| Formula | Symmetry | System | Method | Remark | Highest phonon wavenumber at q = 0 (without LO–TO splitting) [1/cm] |
|---|---|---|---|---|---|
| monoclinic ordered Cs0.4Li0.6At | No. 12 | +1.2% biaxial strain parallel to (100) | PBEsol | without LO-TO splitting | 293 |
| monoclinic V3Zn6Al2Ga | No. 12 | - | r2SCAN | without LO-TO splitting | 355 |